DFT results

With PBE, we obtain for Mg4SnPbP4 (space group I-42m, No. 121) (remark: doubtful: the cell and its end members may not have kept one structure) a ΔH_mix relative to Mg2PbP2 (P-4m2) and Mg2SnP2 (P-4m2) of 2.012 meV/atom.